DFT results

monoclinic Ga₂O₃, Pt_Ga center, gallium site having 6 oxygen neighbours, mean distance 2.00 Å, excess of spin-up over spin-down worth 1 μB at charge 0 and 0 μB at charge -1 | r2SCAN + one-dimensional multiphonon theory with HSE06 coupling (remark: one charge would lose its carrier to a band; the host also self-traps holes; other routes probably dominate; such values missed their lab check badly, and real capture can be far faster) | hole capture cross-section σ_p at 300 K via direct multiphonon emission, defect charge q = -1 before capture 1.1e-22 cm²
methyl-terminated amorphous SiO₂ with residual OH (2.8 Si-CH₃ and 1.4 OH per nm²), a model of SiOCH, reaction [C2H3O2]* + Ru(dmbd)(CO)3 → [C2H3O2]Ru(dmbd)(CO)2* + CO (Ru(dmbd)(CO)3 = tricarbonyl(2,3-dimethylbutadiene)ruthenium) at a full inhibitor layer of acetic acid (bound by AcOH + OH* → C2H3O2* + H2O; 0.7 per nm²), in-plane cell area 1.45 nm², pressure of the gas 10 Pa | transition-state theory on rev-vdW-DF2//r2SCAN+rVV10 (remark: not checked against measurements; from a constrained structure, not a true saddle; one patch of a glass that a learned potential made; the slab may have a lower form; with estimated vibrations) | log10[k(250 °C)/s⁻¹] for the adsorbed precursor state reacting -5.6